* gaseous Ta(NMe2)3⁻, doublet, anion of: tris(dimethylamido)tantalum: PBE0-D3(BJ)//ωB97X-D3(BJ) (remark: the ion is at best metastable) electronic energy of the quartet relative to the doublet 0.26 eV
* α-quartz SiO2 [P3221], Mg on Si's site next to N on O's site, charge 0, spin 1/2, about C1 symmetry, nucleus: Mg with 3 O at 1.84 to 2.30 Å and 1 N at 2.10 Å, part of the defect, 2.1 Å from the atom with the most spin: DD-PBE0 on HSE06 geometries quadrupole coupling eQVzz/h of ²⁵Mg -21.5 MHz, net spin on the atom (in its Voronoi cell) 0.000 electrons
* ScAl7N8 [Cm], Ni_Al, ordered alloy, Wyckoff position 2a, coordinated by 4 N at an average distance of 1.91 Å: r2SCAN with HSE06 band edges (remark: less sure for a partly filled d or f shell; the host's gap may be too narrow; this method missed its lab check) transition level above valence band (+1/0) 0.81 eV, transition level below conduction band (+1/0) 4.54 eV, transition level above valence band (0/-1) 2.48 eV, transition level below conduction band (0/-1) 2.87 eV, transition level above valence band (-1/-2) 4.46 eV, transition level below conduction band (-1/-2) 0.89 eV
* surface reaction cyclo[C(CH2CH3)CH2CH2CH2CH2](ads) → cyclo[C(CH2CH3)CH2CH2CH2CH](ads) + H(ads) on Mo(110): harmonic transition-state theory on rev-vdW-DF2 (remark: this method missed its lab check on barriers) log10 of the forward rate constant in s⁻¹ (200 °C) 12.4, log10 of the forward rate constant in s⁻¹ (300 °C) 12.5, log10 of the forward rate constant in s⁻¹ (400 °C) 12.6, log10 of the backward rate constant in s⁻¹ (300 °C, per site at unit coverages) 4.4
* dissociation step [Sb(OH)4(H2O)2]⁺ = [Sb(OH)5(H2O)] + H⁺ (aqueous): PBE0-D3(BJ)/SMD//B3LYP-D4 with no outer waters and a literature proton hydration energy (remark: the same calculation in ωB97M-V/SMD missed its lab check; the method's mean absolute error on like measurements is 4.1 log units) pKa at 25 °C -3.9
* wurtzite Al0.67Sc0.33N:Ca (12.5% of cation sites) with compensating N vacancies (4.17% of N sites), zero stress, single Al26Sc16Ca6N46 SQS, lowest-energy unconstrained switching path found, 48 f.u. reversed: r2SCAN+rVV10 volume per cation site (at the transition state) 23.58 Å³, c/a ratio (at the transition state) 1.296, computed band gap (at the transition state) 1.66 eV
* amorphous In-Ga-Zn oxide (In:Ga:Zn = 2:1:3), Zn atom (bonded to 4 O at 1.90 to 2.08 Å) (the higher in coupling of 2 such), defect-free, quenched sample 1: LAK on r2SCAN geometries (remark: such values missed their lab check; a learned potential made the glass) quadrupole coupling C_Q of ⁶⁷Zn 21.7 MHz
* SiO2 on the polar faces of 4H-SiC, O atom (bonded to 2 Si at 1.61 to 1.62 Å with an angle of 165°; 2.9 Å from the defect's centre; 2.5 Å into the amorphous SiO2 from the interface at the Si face (0001) of 4H-SiC) at a Si dangling bond (backed by three C) with added F (charge 0; 0.1 Å into the 4H-SiC from the interface at the Si face (0001) of 4H-SiC) in a stack: HSE06 ΔSCF (remark: atoms' shifts narrowly missed their lab check; one small model of the interface) core-level O 1s binding-energy shift (relative to the mean line inside the amorphous SiO2 without the defect) -0.33 eV
* hydroxylated monoclinic HfO2(-111), with 2.3 terminal OH and 2.3 bridging OH per nm², Hf atom (in Cl3Hf; bonded to 3 Cl, and to 3 O of the surface) of reacted HfCl4 (split into Cl3Hf (on Hf and O) and Cl (on Hf)), coverage 0.76 per nm²: HSE06 ΔSCF on r2SCAN+rVV10 geometries (remark: its lab check passed, but had no case like this; its calibration, in a metal, may not carry over; other products may be lower; less sure for a transition metal in a compound) core-level Hf 4f7/2 binding energy (from the vacuum level of the adsorbate-free surface, calibrated to one measured line) 21.92 eV
* bare wurtzite ZnO(10-10), reaction Zn* + Hacac(g) → Zn(acac)* + H* (on O) at a top Zn atom (originally bonded to 3 O), 1.34 nm² cell: RPBE//r2SCAN+rVV10 (remark: not checked against measurements) reaction energy of the ligand's uptake -1.08 eV
* amorphous multicomponent oxide with In, Ga and Zn cations in a mole ratio of 1:3:2, In atom (bonded to 6 O; 3.85 Å from the defect) at an O vacancy holding two H (charge 0; as two H on metals; the missing O was bonded to 1 Ga and 3 Zn; nearest metals Ga at 1.8 Å, Zn at 2.0 Å, Zn at 2.2 Å, Zn at 2.2 Å and Ga at 3.0 Å): DFT (r2SCAN) (remark: not checked against measurements; a learned potential made the glass; with the core hole its sign may differ) initial-state In 1s binding-energy shift (relative to its element's mean in the defect-free film) -0.09 eV, initial-state In 1s binding-energy shift (relative to the same atom without the defect) 0.21 eV
* oxygen-vacancy–fluorine complex near the amorphous SiO2/amorphous InGaZnO4 interface (model no. 2), 0.5 Å from interface 2 on the amorphous InGaZnO4 side: DFT (r2SCAN) (remark: one site in one model; the defect moves or rebonds away from this site; a lower structure may be missing; not checked against measurements) binding energy (positive if bound) relative to a free F atom (Fermi level at the VBM of amorphous InGaZnO4) 3.35 eV, binding energy (positive if bound) relative to a free F atom (Fermi level at mid-gap of amorphous InGaZnO4) 4.10 eV, binding energy (positive if bound) relative to a free F atom (Fermi level at the CBM of amorphous InGaZnO4) 4.86 eV
* Hf substituting for Ti in amorphous Ti42C17N41, avg. over sites: DFT (r2SCAN) (remark: not checked against measurements; a learned potential made the glass; sites were chosen for an easy hop of the host's atom) barrier to hop into a neighbouring Ti vacancy 1.21 eV
* anatase titanium(IV) oxide, vanadium-on-titanium substitution, lowest-energy configuration for each charge state: hybrid DFT (HSE06) (remark: not checked against measurements) transition level above valence band (0/-1) 3.00 eV, pressure coefficient of the transition level's height above the valence band (0/-1) 15 meV/GPa, pressure coefficient of the transition level's depth below the conduction band (0/-1) -16 meV/GPa
* amorphous multicomponent oxide with In, Ga and Zn cations in a mole ratio of 2:1:2, Zn atom (with a share of the trapped electrons; neighbours O at 1.97, 2.02 and 2.19 Å; nearest metal Ga at 2.55 Å; 1.58 Å from the defect) at an O vacancy (charge 0; the missing O was bonded to 1 In, 1 Ga and 1 Zn; nearest metals Ga at 1.5 Å, Zn at 1.6 Å, In at 2.2 Å, Zn at 3.3 Å and Zn at 3.4 Å): DFT (r2SCAN) (remark: not checked against measurements; a learned potential made the glass; with the core hole its sign may differ) initial-state Zn 1s binding-energy shift (relative to its element's mean in the defect-free film) 0.88 eV, initial-state Zn 1s binding-energy shift (relative to the same atom without the defect) 0.89 eV
* transition state of the gas-phase oxidative addition Pt(acac)2 + NH3 → PtH(acac)2(NH2), singlet path; acac: acetylacetonate: ωB97X-D3(BJ) N-H distance (breaking bond) 1.47 Å, N-H Mayer bond order (breaking bond) 0.27, Pt-N distance (forming bond) 2.01 Å, Pt-N Mayer bond order (forming bond) 0.85, Pt-H distance (forming bond) 1.58 Å, Pt-H Mayer bond order (forming bond) 0.70
* gaseous SiCl3(NEt2)⁺, doublet, cation of: trichloro(diethylamino)silane: ωB97X-D3(BJ) zero-point energy 3.983 eV
* Sn_In near the a-Al2O3/bixbyite In2O3(001) interface, 6.6 Å from interface 1, on the bixbyite In2O3 side: hybrid DFT (HSE06) (remark: one site in one model; shallow levels aren't counted) stable charge across the gap of bixbyite In2O3 1 e
* otherwise clean GaAs(001)-β2(2×4), reaction H2(g) + CH3* → H* + CH4(g) (exchange with a surface group; the molecule's H atom bonds to the surface group's C atom, and the rest of the molecule stays on the surface) at a surface Ga atom at the trench's edge, a neighbouring As bears H, 2.55 nm² cell: transition-state theory on HSE06-D3(BJ)//r2SCAN+rVV10 (remark: not checked against measurements) log10 of the rate of crossing the barrier in s⁻¹ (from the gas at 1 Torr, per free site, 400 °C) -12.4, log10 of the rate of crossing the barrier in s⁻¹ (from the gas at 1 Torr, per free site, 550 °C) -9.4, log10 of the rate of crossing the barrier in s⁻¹ (from the gas at 1 Torr, per free site, 700 °C) -7.4
* Rh(cyclo[CH2CHCHCHCHCH])(EtCp) adsorbed on Rh(111): r2SCAN+rVV10//rev-vdW-DF2 (remark: the same calculation in rev-vdW-DF2 missed its lab check; the slab's lower magnetic state isn't used) formation energy (against Rh(s), CH4(g) and H2(g)) 11.53 eV
* 2H-WSe2 [P63/mmc], Mn on W's site: DD-RSH-CAM (remark: this method missed its lab check on levels) zero phonon line (electron capture at charge 0) 0.90 eV, relaxation energy (electron capture at charge 0) 0.05 eV, emission peak if radiative (electron capture at charge 0) 0.84 eV, emission width at 300 K (electron capture at charge 0) 0.13 eV
* thermal ALD Ru on Ru(0001), pulse sequence [RuCl2(CO)3]2 → NH3 → H2, doses: 10 Pa for 2 s then 100 Pa for 10 s then 100 Pa for 10 s, with 5 s purges: a mean-field microkinetic model on optB88-vdW//rev-vdW-DF2 (worse than guessing on published processes) (remark: this model missed its lab check; the model has no sink for the precursor's carbon, so any that stays limits growth) lowest temperature of the ALD window (scanned from 50 to 400 °C) 125 °C
* reaction SiH3N(CH3)2* → N(CH3)2* + SiH3* on Si-terminated tetragonal MoSi2(112) precovered with 12.1 O per nm², in-plane cell area 1.24 nm²: harmonic transition-state theory on RPBE//rev-vdW-DF2 (remark: the surface itself rearranges; the layer has a lower arrangement that the search missed; may include a further rebuilding of the surface; may be too fast, as any rise to the separated fragments isn't counted) log10 of the forward rate constant in s⁻¹ (200 °C) -1.8, log10 of the forward rate constant in s⁻¹ (300 °C) 0.7, log10 of the forward rate constant in s⁻¹ (400 °C) 2.5
* As substitutional at the Sn site of freestanding single-layer 1T-SnS2: r2SCAN+rVV10 most stable charge with Fermi level in mid gap 0.00 e
* CH3NH2/β-Mo2N(001) (mixed Mo/N termination): detailed balance with unit sticking on rev-vdW-DF2 (remark: this method missed its lab check on binding energies) log10 of the desorption rate constant in s⁻¹ (200 °C) 2.0, log10 of the desorption rate constant in s⁻¹ (300 °C) 4.5, log10 of the desorption rate constant in s⁻¹ (400 °C) 6.3
* amorphous oxide of Ga and Zn in the atomic ratio 2:1, Ga atom (neighbours O at 1.85, 1.93, 1.93, 1.98 and 2.10 Å; nearest metal Ga at 2.83 Å; 5.07 Å from the defect) at an O vacancy holding one H (charge 0; as H on metal; the missing O was bonded to 2 Ga and 1 Zn; nearest metals Ga at 1.8 Å, Ga at 2.1 Å, Zn at 2.4 Å, Ga at 3.6 Å and Ga at 3.6 Å): LAK on r2SCAN geometries (remark: a learned potential made the glass; it may ionize in a larger cell; this form is never the stable one in HSE06) net s spin on the atom (in its PAW sphere) 0.006 electrons, net p spin on the atom (in its PAW sphere) 0.002 electrons, net d spin on the atom (in its PAW sphere) 0.001 electrons
* amorphous InGaZnO4 with 6.9 OH per nm², reaction O-TaCl4* + H2O → O-TaCl3(OH)* + HCl (co-reactant's ligand exchange; following O-H* + TaCl5 → O-TaCl4* + HCl; the grafted Ta is bonded to one O and one OH of the surface), 1.16 nm² cell: RPBE//r2SCAN+rVV10 (remark: not checked against measurements; one patch of a glass that a learned potential made) reaction energy (from the separated reactants to the separated products) 0.13 eV, reaction energy (from the separated reactants to the adsorbed products, before desorption) 0.00 eV, desorption energy of the gaseous product 0.14 eV
* clean AlN(10-10) slab, surface N atom (bonded to 3 Al, and to C of the adsorbate; 0.3 Å below the adsorbate-free surface's top heavy atom) beside intact adsorbed CO2, θ = 1.08 nm⁻²: HSE06 ΔSCF on r2SCAN+rVV10 geometries (remark: its lab check passed, but had no case like this) core-level N 1s binding energy (from the vacuum level of the adsorbate-free surface, calibrated to one measured line) 402.65 eV, core-level N 1s binding-energy shift (relative to the substrate's own line) 1.52 eV
* the reaction AlH(CH3)2Br* → Al(CH3)2Br* + H* on Al/Sc-terminated Al3Sc(111): optB88-vdW//rev-vdW-DF2 (remark: the same calculation in rev-vdW-DF2 missed its lab check; only an estimate, as no saddle converged) activation barrier from the adsorbed reactant 0.00 eV
* Si–N bond cleavage by aqueous OH⁻ in the silicon nitride cluster model SiF3-N(SiH3)2, with 3 extra explicit water molecules and 1 M etchant, via an associative route: ωB97M-V/C-PCM//B3LYP-D4 (remark: this method missed its lab check; no saddle was found, so a constrained structure stands in for it; in ωB97M-V/SMD it lies below a neighboring minimum, so is no barrier from that side) Gibbs energy of the first transition state relative to the separated reactants (Si-O forms and H transfer, 25 °C) 37.7 kJ/mol
* gas-phase reaction Si3H8 → SiH3SiH + SiH4: RPBE//PBE0-D3(BJ) reaction enthalpy at 298 K 213.5 kJ/mol
* gaseous TaCl3(NH2), name: amidotrichlorotantalum: PBE0-D3(BJ)//ωB97X-D3(BJ) (remark: not checked against measurements) vertical ionization energy 7.12 eV, adiabatic ionization energy 6.69 eV, vertical electron affinity 0.71 eV, adiabatic electron affinity 1.21 eV, anion vertical detachment energy 2.11 eV